Simulation summary

AlGaTi [I4<sub>1</sub>/amd, #141], (001) face, 12.0 Å slab | r2SCAN+SOC | work function Φ: 4.23 eV
Cu<sub>8</sub>Sb, slab model of the (110) surface, ~11 Å thick, outermost Cu replaced by Ag | r²SCAN | work function Φ: 4.58 eV